DFT results

According to r2SCAN+D3(BJ), monoclinic Re$_2$MoS$_3$Se$_2$Te in No. 8 has a highest zone-centre vibration of the computed cell of 419.2 cm⁻¹.
At the HSE06 level, InGa3PSbAs2 in Pmm2 shows a highest zone-centre vibration of the computed cell of 354.5 cm⁻¹ and an energy of mixing from InGa3PAs3 and InGa3PSb3 in the Pmm2 structure of 3.173 meV/atom.
According to HSE06, orthorhombic Na$_2$FeBr$_4$ in No. 65 has a highest zone-centre vibration of the computed cell of 206.6 cm⁻¹ and a largest spin moment on one atom of 3.712 μB.
According to MACE-MPA-0 (machine-learned potential), cubic NaSr$_2$O$_6$I in No. 225 has a highest zone-centre vibration of the computed cell of 708.9 cm⁻¹.
At the r2SCAN level, trigonal Ca$_3$SrTaNbO$_9$ in No. 156 shows a highest zone-centre vibration of the computed cell of 891.4 cm⁻¹.
At the SevenNet-l3i5 (machine-learned potential) level, monoclinic MnAu$_4$ in No. 12 (remark: not the ground state) shows a highest zone-centre vibration of the computed cell of 151.4 cm⁻¹.
According to PET-OMAD-S (machine-learned potential), Nb3Ru in P4/mmm has a highest zone-centre vibration of the computed cell of 231.5 cm⁻¹.
At the PBEsol level, rhombohedral ordered LiGeAs$_{0.75}$P$_{0.25}$ in No. 160 shows a highest zone-centre vibration of the computed cell of 321.3 cm⁻¹.
At the r2SCAN level, monoclinic Fr$_2$Na$_3$Cl$_5$ in No. 12 shows a highest zone-centre vibration of the computed cell of 198.1 cm⁻¹.
According to r2SCAN+rVV10, TlAgS in P4/nmm has a highest zone-centre vibration of the computed cell of 237.0 cm⁻¹.
According to rVV10, triclinic diniobium pentoxide in No. 2 (in the unit cell of V$_2$O$_5$) has a highest zone-centre vibration of the computed cell of 977.2 cm⁻¹.
At the MACE-MPA-0 (machine-learned potential) level, orthorhombic iron monoxide in No. 36 (in the unit cell of CoO) (remark: doubtful) shows a highest zone-centre vibration of the computed cell of 436.0 cm⁻¹.
According to PET-OMat-S (machine-learned potential), tetragonal Au$_2$MnGeS$_4$ in No. 82 has a highest zone-centre vibration of the computed cell of 352.9 cm⁻¹.
At the SevenNet-l3i5 (machine-learned potential) level, orthorhombic WAlSe$_4$ in No. 65 shows a highest zone-centre vibration of the computed cell of 340.1 cm⁻¹.
According to PET-MAD-S 1.6 (machine-learned potential), cubic hafnium(IV) oxide in No. 205 has a highest zone-centre vibration of the computed cell of 698.9 cm⁻¹.
At the PET-OMat-S (machine-learned potential) level, hexagonal Na$_3$Ca$_3$AsSb$_2$ in No. 189 shows a highest zone-centre vibration of the computed cell of 222.5 cm⁻¹.
According to HSE06, monoclinic ordered Cs$_{0.5}$Rb$_{0.5}$Br$_2$ in No. 12 has a highest zone-centre vibration of the computed cell of 230.1 cm⁻¹ and an energy of mixing from CsBr2 and RbBr2 in the C2/m structure of 2.020 meV/atom.
At the PBEsol level, rhombohedral Ba$_2$SrRe$_2$O$_8$ in No. 166 (remark: not the ground state) shows a highest zone-centre vibration of the computed cell of 848.4 cm⁻¹.
At the PBEsol level, MnCdTe2 in P-4m2 shows a highest zone-centre vibration of the computed cell of 191.1 cm⁻¹, a largest spin moment on one atom of 4.359 μB and an energy of mixing from CdTe and MnTe in the F-43m structure of -20.80 meV/atom.
At the PBEsol level, HfO in P-62m shows a highest zone-centre vibration of the computed cell of 557.3 cm⁻¹.
According to PET-MAD-S 1.6 (machine-learned potential), monoclinic Fr$_2$Cs$_3$HBr$_4$ in No. 8 has a highest zone-centre vibration of the computed cell of 399.6 cm⁻¹.
At the r2SCAN level, tetragonal ordered K$_{0.75}$Rb$_{0.25}$SrBi in No. 107 shows a highest zone-centre vibration of the computed cell of 147.4 cm⁻¹ and an energy of mixing from RbSrBi and KSrBi in the P4/nmm structure of 0.816 meV/atom.
According to PBEsol, ZrTiNi2Ge2 in R3m has a highest zone-centre vibration of the computed cell of 292.2 cm⁻¹.
At the PBEsol level, A-type yttrium sesquioxide shows a highest zone-centre vibration of the computed cell of 502.6 cm⁻¹.
At the HSE06 level, orthorhombic ordered CaMgSe$_{0.5}$S$_{1.5}$ in No. 38 shows a highest zone-centre vibration of the computed cell of 350.2 cm⁻¹.
At the r2SCAN level, monoclinic ZnInGaSnN$_4$ in No. 6 shows a highest zone-centre vibration of the computed cell of 672.1 cm⁻¹ and an energy of mixing from ZnGa2SnN4 and ZnIn2SnN4 in the Pmm2 structure of 6.331 meV/atom.
According to MACE-MPA-0+D3(BJ) (machine-learned potential), SbPSSe2 in Cm has a highest zone-centre vibration of the computed cell of 333.4 cm⁻¹.
At the rVV10 level, orthorhombic germanium(II) sulfide in No. 62 shows a highest zone-centre vibration of the computed cell of 308.5 cm⁻¹.
At the r2SCAN level, orthorhombic Sb$_2$GeO$_5$ in No. 36 shows a highest zone-centre vibration of the computed cell of 909.7 cm⁻¹.
According to r2SCAN, monoclinic In$_3$BNP$_3$ in No. 8 has a highest zone-centre vibration of the computed cell of 846.3 cm⁻¹.
According to HSE06, Zr3N4 in Fd-3m has a highest zone-centre vibration of the computed cell of 799.9 cm⁻¹.
At the r2SCAN level, rhombohedral TaIrCoAl in No. 160 (-3% (110) biaxial strain, out-of-plane dimension fixed) shows a highest zone-centre vibration of the computed cell of 354.9 cm⁻¹, a largest spin moment on one atom of 1.591 μB, an energy relative to the unstrained cell of 47.91 meV/atom and a mean in-plane stress, positive in tension of -19.25 GPa.